Computed values

ScGa/6H-SiC(000-1) interface
functional: r2SCAN with HSE06 band edges
remark: this method failed its lab check
E_c − E_F at the interface: 1.00 eV
E_F − E_v at the interface: 1.91 eV

Fm-3m MnS(100) on Aea2 Si2CN4(100)
functional: r2SCAN+rVV10
work of separation: 0.73 J/m²
shortest interatomic distance across the interface: 2.02 angstrom
interface dipole potential: -1.27 eV

BePd/4H-SiC(0001) interface
functional: r²SCAN
γ_int: 1.62 J/m²

YB4(100) [P4/mbm]/ZrSi2(021) [Cmcm] interface
functional: r2SCAN+rVV10
work of separation: 2.06 J/m²
shortest interatomic distance across the interface: 2.04 angstrom
contact potential difference (CPD): -1.18 eV